{"formula": "L10 GaMn (101)", "sg": "P4/mmm, No. 123", "xc": "the study of adsorption in BEEF-vdW (on RPBE's structures)", "spread of the adsorption energy of COOH over BEEF-vdW's ensemble [eV]": 0.22, "spread of the adsorption energy of COOH less that of HCOO over BEEF-vdW's ensemble [eV]": 0.22, "spread of the adsorption energy of HCOO over BEEF-vdW's ensemble [eV]": 0.27}
{"formula": "orthorhombic Ga3Cu12Ge (001)", "sg": "Pmm2, No. 25", "case": "slab: large", "xc": "the study of adsorption in BEEF-vdW (on RPBE's structures)", "spread of the adsorption energy of COOH over BEEF-vdW's ensemble [eV]": 0.19, "spread of the adsorption energy of HCOO over BEEF-vdW's ensemble [eV]": 0.25, "spread of the adsorption energy of COOH less that of HCOO over BEEF-vdW's ensemble [eV]": 0.14}
{"formula": "orthorhombic ordered Cu2Sn0.5Ge0.5 (150)", "sg": "Cmcm, No. 63", "xc": "the study of adsorption in BEEF-vdW (on RPBE's structures)", "spread of the adsorption energy of COOH over BEEF-vdW's ensemble [eV]": 0.21, "spread of the adsorption energy of COOH less that of HCOO over BEEF-vdW's ensemble [eV]": 0.16, "spread of the adsorption energy of HCOO over BEEF-vdW's ensemble [eV]": 0.23}
{"formula": "CuGeAsS", "sg": "R3m", "case": "(0001) surface", "xc": "the study of adsorption in BEEF-vdW (on RPBE's structures)", "spread of the adsorption energy of COOH over BEEF-vdW's ensemble [eV]": 0.30, "spread of the adsorption energy of COOH less that of HCOO over BEEF-vdW's ensemble [eV]": 0.15, "spread of the adsorption energy of HCOO over BEEF-vdW's ensemble [eV]": 0.33}